DFT results

Q: What does Tersoff (force field) give for ordered Ge0.125Si0.875 [R3m] (-3% uniaxial strain along [0001])?
A: The cell volume per atom is 20 Å3/atom.